Computed values

wurtzite aluminum nitride (P63mc), Be–Zn defect pair (Be(Al)–Zn(Al)), charge -1, spin 1/2, about Cs symmetry, nucleus: N with 1 Be at 1.81 Å, 2 Al at 1.90 Å and 1 Zn at 2.24 Å, with the most spin by DD-PBE0 on HSE06 geometries => isotropic ¹⁴N hyperfine coupling a 16.8 MHz, axial ¹⁴N hyperfine coupling b (A∥ = a + 2b) 30.7 MHz, quadrupole coupling eQVzz/h of ¹⁴N 5.75 MHz, net spin on the atom (in its Voronoi cell) 0.651 electrons